Task: estimate the DFT-r2SCAN result for AlZr in P4/mmm.
Answer: interband ε2 (3 eV) 15 and interband ε2 (5 eV) 9.7